| Formula | Case | Method | Remark | Result |
|---|---|---|---|---|
| bare W(110) | reaction [C6H6N]* + TaCl5 → Cl* + [C6H6N]TaCl4* at a full inhibitor layer of aniline (bound by aniline → C6H6N* + ½ H2; 2.7 per nm²), 1.48 nm² cell, gas at 10 Pa | transition-state theory on rev-vdW-DF2//r2SCAN+rVV10 | not checked against measurements; an unconfirmed saddle; the product can fall back, so it assumes a further step that takes 1 s; with estimated vibrations | log10 of the net rate per site in s⁻¹ at 250 °C, for this reaction in the absence of competing ones -4.4; log10 of the net rate per site in s⁻¹ at 400 °C, for this reaction in the absence of competing ones -6.6; log10 of the net rate per site in s⁻¹ at 550 °C, for this reaction in the absence of competing ones -7.9 |
| Si(100)-(2×1), with one H on each dimer atom, carrying the product of Mo(MeCp)(CO)2(NO) → Mo(MeCp)(CO)(NO)* + CO | H2 adsorbed, 1.18 nm² surface unit cell | transition-state theory on ωB97M-V//r2SCAN+rVV10 | not checked against measurements | log10 k_des (k_des in s⁻¹) for desorption of the intact molecule at 150 °C 12.0; log10 k_des (k_des in s⁻¹) for desorption of the intact molecule at 250 °C 12.0; log10 k_des (k_des in s⁻¹) for desorption of the intact molecule at 350 °C 12.0; log10 k_des (k_des in s⁻¹) for desorption of the intact molecule at 450 °C 11.9 |